Computed values

With ωB97M-V/SMD//B3LYP-D4, we obtain for the aqueous oxidation of the Ge-Si bond of Ge(SiH3)(OH)2-SiH3 (a cluster model of SiGe) by H2O2 with NH3 (3 further explicit waters, etchant at 1 mol/L, its parts already together, multistep oxidation) (remark: this method missed its lab check) an electronic energy of the third transition state relative to the separated reactants (Ge-O forms, O-O breaks and H transfer) of -23.9 kJ/mol.

Calculations on H3O⁺-assisted hydrolysis of Si(OSiH3)F2–OSiH3 (a cluster mimicking SiO2) at the Si–O bond in water (cluster-continuum, 1 added explicit waters, etchant at 1 M, addition–elimination via an adduct) with ωB97M-V/SMD//B3LYP-D4 (remark: this method missed its lab check; with so few waters the separated reactants lie too high, so the etchant seems too reactive) yield an electronic energy change from the separated reactants to transition state 3 (hydrogen transfer) of 36.4 kJ mol⁻¹, an IM4 adduct electronic energy relative to the sum of the isolated reactant energies of 17.5 kJ mol⁻¹, a relative electronic energy of adduct IM5 (separated reactants as zero) of 17.5 kJ mol⁻¹, an electronic energy of the fourth transition state (Si–O bond breaking) with respect to the isolated reactants of 20.4 kJ mol⁻¹ and a relative electronic energy of the product complex (separated reactants set to zero) of -4.1 kJ mol⁻¹.